PET-OMat-S (machine-learned potential) run on WMoC₂ in P6₃/mmc, biaxial ε∥ = -1.5%, (0001) plane finished: strain energy Es = 11.05 meV/atom, mean in-plane stress (negative in compression) = -11.56 GPa
PBEsol run on HfSn₂S₅Se, atomically thin sheet, -1.2% in-plane biaxial strain finished: strain energy Es = 3.315 meV/atom, average in-plane stress σ2D (+ tensile, − compressive) = -1.121 N/m
PBEsol run on InNbO₄ in Cmmm, +3.6% biaxial strain parallel to (010), zero out-of-plane strain finished: strain energy Es = 52.00 meV/atom, mean in-plane stress (negative in compression) = 17.50 GPa
GFN1-xTB (tight binding) run on TaW₆ in C2/m, biaxial ε∥ = -1.2%, (001) plane finished: strain energy Es = 7.635 meV/atom, mean in-plane stress (negative in compression) = -6.424 GPa
EAM (force field) run on TiW in Cmmm, biaxial ε∥ = -2%, (001) plane finished: strain energy Es = 16.80 meV/atom, mean in-plane stress (negative in compression) = -8.330 GPa
SevenNet-0 (machine-learned potential) run on WMoN₂ in P3m1, biaxial ε∥ = -2%, (0001) plane finished: strain energy Es = 18.42 meV/atom, mean in-plane stress (negative in compression) = -14.89 GPa
PBE run on GeSc₂Se₂Te₂ in I-4m2, biaxial ε∥ = -0.8%, (001) plane finished: strain energy Es = 1.851 meV/atom, mean in-plane stress (negative in compression) = -1.213 GPa
MACE-MPA-0+D3(BJ) (machine-learned potential) run on MgAl₂S₂Se₂ in R-3m, -2.4% biaxial strain parallel to (0001), zero out-of-plane strain finished: strain energy Es = 11.21 meV/atom, mean in-plane stress (negative in compression) = -3.572 GPa
CHGNet 0.3.0+D3(BJ) (machine-learned potential) run on beta-GaSe in P6₃/mmc, biaxial ε∥ = -1.2%, (0001) plane finished: strain energy Es = 1.597 meV/atom, mean in-plane stress (negative in compression) = -0.961 GPa
PBE+D3(BJ) run on In₃GaSe₄ in Cm, uniaxial strain ∥ [010]: +3.6% finished: strain energy Es = 6.102 meV/atom, uniaxial stress (tension positive) = 1.874 GPa
PBEsol run on HfWTi₂O₈ in Pmmm, biaxial ε∥ = +2.4%, (001) plane finished: strain energy Es = 20.99 meV/atom, mean in-plane stress (negative in compression) = 12.27 GPa
GFN1-xTB (tight binding) run on Co₂Ni₃Si₁₀ in R-3m, biaxial ε∥ = +0.8%, (0001) plane finished: strain energy Es = 1.018 meV/atom, mean in-plane stress (negative in compression) = 1.366 GPa
SevenNet-l3i5 (machine-learned potential) run on BiScO₃ in Pnma, uniaxial strain ∥ [100]: -3% finished: strain energy Es = 6.406 meV/atom, uniaxial stress (tension positive) = -5.028 GPa
PBE run on BaMg₂Bi₂ in P-3m1, biaxial ε∥ = +1.5%, (0001) plane finished: strain energy Es = 2.975 meV/atom, mean in-plane stress (negative in compression) = 0.951 GPa
PBEsol run on In₂Ga₃Al₃N₈ in Pm, biaxial ε∥ = -0.5%, (100) plane finished: strain energy Es = 0.612 meV/atom, mean in-plane stress (negative in compression) = -1.527 GPa
PBE run on InAl3N4 in P3m1, -0.5% biaxial strain in the (0001) plane finished: strain energy Es = 0.669 meV/atom, mean in-plane stress (negative in compression) = -1.808 GPa
MACE-MPA-0 (machine-learned potential) run on PdSe in P4₂/m, uniaxial strain ∥ [100]: -1% finished: strain energy Es = 0.371 meV/atom, uniaxial stress (tension positive) = -0.569 GPa
EAM (force field) run on Mo₂PtAg in Pmm2, uniaxial strain ∥ [010]: -1.2% finished: strain energy Es = 1.270 meV/atom, uniaxial stress (tension positive) = -2.086 GPa
CHGNet 0.3.0 (machine-learned potential) run on NiCu₃ in R-3m, biaxial ε∥ = -2%, (0001) plane finished: strain energy Es = 7.952 meV/atom, mean in-plane stress (negative in compression) = -5.724 GPa
r2SCAN run on wurtzite SiC, biaxial ε∥ = +2%, (0001) plane finished: strain energy Es = 14.75 meV/atom, mean in-plane stress (negative in compression) = 11.54 GPa
PBE run on Fe₂Co₂PtNi in P4mm, biaxial ε∥ = +3.6%, (001) plane (remark: doubtful) finished: strain energy Es = 15.21 meV/atom
LDA run on Pb₆S₃SeTe₂ in C2/m, biaxial ε∥ = -0.5%, (100) plane finished: strain energy Es = 0.472 meV/atom, mean in-plane stress (negative in compression) = -0.568 GPa
LDA run on Al4PAs2Sb in Pm, +0.8% uniaxial strain along [001] finished: strain energy Es = 0.496 meV/atom, uniaxial stress (tension positive) = 0.859 GPa
PBEsol run on LaZn2Pt3 in Cmmm, +1.6% uniaxial strain along [010] finished: strain energy Es = 1.370 meV/atom, uniaxial stress (tension positive) = 1.557 GPa
PBE run on Ba₃HfTi₂O₉ in Pmm2, biaxial ε∥ = -1.2%, (100) plane finished: strain energy Es = 3.650 meV/atom, mean in-plane stress (negative in compression) = -3.352 GPa
MACE-MPA-0 (machine-learned potential) run on TaNb₃C₂N₂ in R-3m, biaxial ε∥ = -1.6%, (0001) plane finished: strain energy Es = 6.695 meV/atom, mean in-plane stress (negative in compression) = -5.880 GPa
PBEsol run on LiAgF₄ in P2₁/c, uniaxial strain ∥ [100]: +4.5% finished: strain energy Es = 4.396 meV/atom, uniaxial stress (tension positive) = 2.404 GPa
PET-OMat-S+D3(BJ) (machine-learned potential) run on Sc2BiAlO6 in R3, +4.5% shear strain between [11-20] and [0001] finished: strain energy Es = 5.499 meV/atom, σ_shear = 3.193 GPa
r2SCAN run on Ga4SeS3, sheet, +1.6% uniaxial strain in its plane, at right angles to a shortest lattice vector, other dimensions held finished: strain energy Es = 1.716 meV/atom, in-plane uniaxial stress (+ tensile, − compressive) = 1.341 N/m
rev-vdW-DF2 run on AgPb₄O₄Cl in P4/n, biaxial ε∥ = -2.25%, (001) plane finished: strain energy Es = 4.826 meV/atom, mean in-plane stress (negative in compression) = -1.433 GPa
SevenNet-0 (machine-learned potential) run on TaNbAs2P2 in Cm, +2% uniaxial strain along [001] finished: strain energy Es = 2.053 meV/atom, uniaxial stress (tension positive) = 2.024 GPa
PET-OMAD-S (machine-learned potential) run on GaAl3O6 in R3, +3% uniaxial strain along [0001] finished: strain energy Es = 8.692 meV/atom, uniaxial stress (tension positive) = 10.69 GPa